Q: What does r²SCAN give for tetragonal FeCo3Ni4 (I4/mmm, No. 139)?
A: The volume is 10.8 Å³ per atom.

Q: What does r2SCAN+U give for hexagonal AgCuO2 (P63/mmc, No. 194)?
A: The density is 7.21 g/cm³ and the energy above competing phases is 25 meV/atom.

Q: What does r²SCAN give for rhombohedral Mg3Zn(O2)4 (R-3, No. 148)?
A: The formation energy is -1.62 eV per atom.

Task: estimate the r²SCAN result for tetragonal InS (I4/mcm, No. 140).
Answer: formation energy -0.57 eV per atom
In experiments on InS (Pnnm), the formation enthalpy is -133.9 kJ/mol, or -0.6939 eV/atom (298 K).